First-principles data

We ran r2SCAN on B solute at the Σ5(210)[001] STGB in bcc W (one solute per 0.90 nm² of boundary area) (remark: this method missed its lab check) and found that its segregation energy at the most stable site, relative to an interstitial site in bulk W (negative = favorable segregation) is -4.20 eV.